HfZr2Co9 (space group R-3m), (01-12) surface / r²SCAN / E_surf: 2.23 J/m^2
NbCoAs (space group Pnma), (112) surface / r²SCAN / E_surf: 1.61 J/m^2
orthorhombic NiRhGe (210) surface (space group Pnma), no spin / r2SCAN+rVV10 / E_surf: 1.97 J/m^2
triclinic Ag2HgGeSe3S (010) surface (space group P1) / r²SCAN / E_surf: 0.25 J/m^2
orthorhombic Y3CuO (010) surface (space group Cmcm) / r²SCAN / E_surf: 1.12 J/m^2
tetragonal CuHg2BSe4 (211) surface (space group I-42m) / r²SCAN / E_surf: 0.27 J/m^2
monoclinic In4SnO8 (20-1) surface (space group C2/m) / r²SCAN / E_surf: 0.83 J/m^2
orthorhombic HgCd2Se2S (110) surface (space group Cmc2_1) / r2SCAN+rVV10 / E_surf: 0.37 J/m^2
trigonal Pt2In3 (01-11) surface (space group P-3m1) / r2SCAN+rVV10 / E_surf: 1.11 J/m^2
tetragonal Sc2GaSn3 (001) surface (space group I4_1/amd) / r²SCAN / E_surf: 0.79 J/m^2
orthorhombic BaYCuTe3 (001) surface (space group Cmcm) / r2SCAN+rVV10 / E_surf: 0.61 J/m^2
cubic Sc6Mg2N (311) surface (space group Fm-3m) / r²SCAN / E_surf: 1.47 J/m^2
monoclinic Ca5Si2N6 (11-1) surface (space group C2/c) / r²SCAN / E_surf: 1.12 J/m^2
tetragonal CsYTe4 (001) surface (space group P4/nbm) / r2SCAN+rVV10 (remark: may be polar) / E_surf: 0.63 J/m^2
monoclinic TaNbO4 (001) surface (space group P2_1) / r²SCAN / E_surf: 1.24 J/m^2
rhombohedral SrHfP2 (10-14) surface (space group R-3m) / r²SCAN / E_surf: 0.63 J/m^2
tetragonal Fe4Ge (101) surface (space group I4/m) / r²SCAN / E_surf: 2.02 J/m^2
GaAl3N4 (space group Pm), (010) surface / r²SCAN / E_surf: 2.37 J/m^2
V5Si3N (space group P63/mcm), (10-12) surface / r²SCAN / E_surf: 2.42 J/m^2
ZrSn2 (space group Fddd), (111) surface / r2SCAN+rVV10 / E_surf: 1.30 J/m^2
Cs2K2Cd3O5 (space group P-1), (100) surface / r²SCAN / E_surf: 0.38 J/m^2
monoclinic MnO(SeO4) (space group C2/c), (11-1) facet / r²SCAN / E_surf: 0.44 J/m^2
rhombohedral Mn2FeCr3O8 (01-12) surface (space group R-3m) / r2SCAN+U (remark: may be polar) / E_surf: 1.65 J/m^2
Er6BeS5 (space group C2/m), (11-1) surface / r²SCAN / E_surf: 1.09 J/m^2